DFT results

With PBE, we obtain for cubic PbMoO3 (at 2 GPa) a lowest zone-centre optic mode frequency (negative when imaginary) of 73.05 cm^-1.
Calculations on InGa2N3 [#119] (-2% biaxial strain in the (001) plane) with PBEsol yield a lowest zone-centre optic mode frequency (negative when imaginary) of 116.5 cm^-1.